Simulation summary

Within r2SCAN+rVV10, the etch step (*NH)(*O)SiF2 + HF(g) → (*NH)SiF3 + *OH (HF breaking the Si-O back bond, with a neighbouring group of the surface as the proton's relay; once the site has reacted with 1 HF) on amorphous Si₂N₂O with surface concentrations [NH₂] = 1.7 nm⁻², [OH] = 3.4 nm⁻² and [NH] = 3.4 nm⁻² (at the Si that loses its 1.62 Å bond, starting from F at 1.58 and 1.60 Å, O at 1.62 Å and N at 1.68 Å, 1.18 nm² surface cell) (remark: one patch of a glass that a learned potential made; one site of one small amorphous model; the surface is metastable, as it has a lower form) is found to have a ZPE correction to Ea (adsorbed state → TS) of 0.02 eV, a zero-point energy correction to the TS energy with respect to the isolated reactants of 0.08 eV and a ΔZPE_ads (before reaction) of 0.06 eV.
The ligand transfer O* + SOF2 → O-SOF* + F*, which hands F to a top In atom (originally bonded to 5 O) on clean In₂O₃(111) surface of the bixbyite phase (cell area 1.78 nm²) was studied in r2SCAN+rVV10 (remark: a ligand has nearly transferred in the adsorbed state), where its ΔZPE of activation from the adsorbed state equals -0.03 eV and its zero-point vibrational energy correction to the adsorption energy before reaction equals 0.04 eV.
Within r2SCAN+rVV10, the etch step *GaF2 + *O + HF(g) + H2O(g) → *GaF2-F + *O-H + H2O(g) (HF splitting its H-F bond over GaF2 and O, with H2O as the proton's relay) on β-Ga₂O₃(010) covered by 2.9 terminal F and 8.7 bridging F atoms per nm² (at a site with one Ga that starts bonded to F at 1.75, F at 1.99, O at 1.87, O at 1.87 and O at 2.05 Å, 1.37 nm² cell) (remark: the surface is metastable, as it has a lower form) is found to have a ZPE correction to Ea (adsorbed state → TS) of -0.04 eV, a zero-point energy correction to the TS energy with respect to the isolated reactants of 0.14 eV, an E_coads(with ZPE) − E_coads(without ZPE) for both molecules before reaction of 0.18 eV and a change in zero-point energy from isolated reactants to isolated products of 0.12 eV.
The reaction O-H* + AlMe3 → O-AlMe2* + CH4 (first ligand exchange) on OH-covered bixbyite Y₂O₃(111), bridging OH site density 3.1 per nm² (surface supercell of 1.94 nm²) was studied in r2SCAN+rVV10, where its zero-point vibrational energy (ZPVE) correction to the barrier height, measured from the adsorbed state equals -0.11 eV, its ZPE correction to the transition state energy, referenced to the separated reactants equals -0.08 eV, its ΔE_ZPE of adsorption, prior to reaction equals 0.04 eV and its zero-point correction to ΔE_rxn, from the separated reactants to the separated products equals 0.00 eV.
The reaction O-H* + SnI4 → O-SnI3* + HI (first ligand exchange) on hydroxylated monoclinic-phase HfO₂(-111) at 2.3 terminal plus 2.3 bridging OH per nm² (simulation cell of area 1.31 nm²) was studied in r2SCAN+rVV10, where its zero-point correction to the activation barrier (from an intermediate) equals -0.14 eV, its ZPE correction to the TS energy (relative to separated reactants) equals -0.13 eV, its ΔE_ZPE for reactant adsorption before reaction equals 0.03 eV and its zero-point vibrational energy (ZPVE) correction to the energy of reaction, from separated reactants to separated products equals -0.15 eV.
Within r2SCAN+rVV10, the reaction AsH3(g) + Cl* → AsH2* + HCl(g) (exchange with a surface group; the molecule's H atom bonds to the surface group's Cl atom, and the rest of the molecule stays on the surface) at a surface Ga atom at the trench's edge on β2 phase of the otherwise clean GaAs(001)-(2×4) surface (next to an H-covered As atom, in-plane cell area 2.55 nm²) is found to have a zero-point vibrational energy (ZPVE) correction to the barrier height, measured from the adsorbed state of -0.06 eV, a ZPE correction to the transition state energy, referenced to the separated reactants of 0.00 eV, a ΔE_ZPE of adsorption, prior to reaction of 0.06 eV and a zero-point correction to ΔE_rxn, from the separated reactants to the separated products of -0.02 eV.
The etch step CHF3(g) → CHF2 (on 1 Ag) + F (on 3 Ag) (CHF3 breaking its C-F bond) on adsorbate-free Ag(111) (cell area 1.15 nm²) was studied in r2SCAN+rVV10, where its ΔZPE of activation from the adsorbed state equals -0.13 eV, its ZPE correction to the transition-state energy (vs. separated reactants) equals -0.13 eV, its zero-point vibrational energy correction to the adsorption energy before reaction equals 0.01 eV and its zero-point energy correction to the reaction energy, from separated reactants to product equals -0.09 eV.
The etch step (*Si)3SiCl + HCl(g) → (*Si)2SiCl2 + *SiH (HCl breaking the Si-Si back bond) on Si(111) with one H on each top Si atom (cell area 1.15 nm²) was studied in r2SCAN+rVV10 (remark: other bonds change too; the highest saddle is another bond's), where its ΔZPE of activation from the adsorbed state equals -0.06 eV and its ZPE correction to the transition-state energy (vs. separated reactants) equals -0.02 eV.
Within r2SCAN+rVV10, the reaction Si-H* + Si2Cl6 → Si-Si(SiCl3)Cl2* + HCl (ligand exchange on a hydrogen-ended surface; SiCl3 = trichlorosilyl) on H-terminated Si₀.₅Ge₀.₅(100)-(2×1) with one H per dimer atom (surface supercell of 1.22 nm²) (remark: one random arrangement of the alloy) is found to have a zero-point vibrational energy (ZPVE) correction to the barrier height, measured from the adsorbed state of -0.07 eV, a ZPE correction to the transition state energy, referenced to the separated reactants of -0.06 eV, a ΔE_ZPE of adsorption, prior to reaction of 0.02 eV and a zero-point correction to ΔE_rxn, from the separated reactants to the separated products of -0.04 eV.
The etch step *Zn + *SH + HCl(g) → *Zn-Cl + H2S(g) (HCl turning SH into H2S) on zinc-blende ZnS(110), with one H2S for each top Zn, a third of them split into SH and H (1.22 nm² cell) was studied in r2SCAN+rVV10 (remark: the reference surface relaxed to a lower form), where its ΔZPE of activation from the adsorbed state equals 0.01 eV, its ZPE correction to the transition-state energy (vs. separated reactants) equals 0.05 eV, its zero-point vibrational energy correction to the adsorption energy before reaction equals 0.04 eV and its change in zero-point energy from the separated reactants to the separated products equals 0.00 eV.
The etch step *MoI + *I → MoI2(g) (the Mo is an adatom, and takes I from the terrace) on (110) surface of molybdenum carrying 0.9 I per nm² on the terrace (cell area 1.12 nm²) was studied in r2SCAN+rVV10, where its zero-point energy correction to the barrier height equals -0.01 eV.
The etch step (*C)3Si• + BCl3(g) → (*C)3SiCl + BCl2(g) (the dangling bond taking Cl from BCl3) on 4H-SiC(0001), with one H on each top Si atom (0.98 nm² cell) was studied in r2SCAN+rVV10 (remark: on the hexagonally stacked one of this polytype's two terraces), where its ZPE correction to Ea (adsorbed state → TS) equals -0.03 eV, its zero-point energy correction to the TS energy with respect to the isolated reactants equals -0.02 eV, its ΔZPE_ads (before reaction) equals 0 eV and its change in zero-point energy from isolated reactants to isolated products equals -0.03 eV.